{"compound": "GaSb (F-43m) with a substitutional tellurium concentration of 1.1×10²¹ cm⁻³ (6.25% of the antimony sublattice)", "system": "periodic array of neutral dopants, at the undoped r2SCAN+rVV10 lattice, no spin-orbit coupling", "method": "DFT (r2SCAN)", "remark": "the same calculation in HSE06 missed its lab check", "calculated shift in band-gap energy when the undoped host is given as many electrons, balanced by a uniform positive background charge [eV]": 0.000}
{"compound": "hydrogen-doped TiO2 in the anatase (I41/amd) structure (H on 3.12% of O sites, 1.8×10²¹ H atoms per cm³)", "system": "periodic array of neutral dopants, at the undoped r2SCAN lattice, no spin-orbit coupling", "method": "LAK on r2SCAN geometries", "remark": "the same calculation in HSE06 missed its lab check", "calculated shift in band-gap energy when the undoped host is given as many electrons, balanced by a uniform positive background charge [eV]": 0.086, "optical effective mass of the undoped host with the same number of electrons added in a jellium background [m0]": 1.14, "bare plasma frequency ω_p of the dopant-free host with equally many electrons in jellium [eV]": 1.49}
{"compound": "heavily doped InSb (F-43m) with 3.12% substitution of In by Mg ([Mg] = 4.5×10²⁰ cm⁻³)", "system": "periodic array of neutral dopants, at the undoped r2SCAN+rVV10 lattice, no spin-orbit coupling", "method": "LAK on r2SCAN geometries", "remark": "the same calculation in HSE06 missed its lab check", "calculated energy gap change of the dopant-free host with an equal number of holes in a homogeneous neutralizing background [eV]": -0.002, "absorption-edge upshift ΔE (undoped host + jellium, same hole concentration p) [eV]": 0.397, "optical effective mass of the undoped host with the same number of holes in a jellium background [m0]": 0.381, "unscreened plasma frequency ħω_p (undoped host, same hole density, compensating jellium) [eV]": 1.28}
{"compound": "antimony-doped TiO2 in the anatase (I41/amd) structure (Sb on 6.25% of Ti sites, 1.8×10²¹ Sb atoms per cm³)", "system": "periodic array of neutral dopants, at the undoped r2SCAN lattice, no spin-orbit coupling", "method": "LAK on r2SCAN geometries", "remark": "the same calculation in HSE06 missed its lab check", "calculated shift in band-gap energy when the undoped host is given as many electrons, balanced by a uniform positive background charge [eV]": 0.086, "optical effective mass of the undoped host with the same number of electrons added in a jellium background [m0]": 1.14, "bare plasma frequency ω_p of the dopant-free host with equally many electrons in jellium [eV]": 1.49}